At the DFT (PBEsol) level, Cs2MgICl3 (Immm) (remark: doubtful: the cell and its end members may not have kept one structure) shows a mixing enthalpy with respect to I4/mmm Cs2MgCl4 and I4/mmm Cs2MgI4 of 61.83 meV/atom.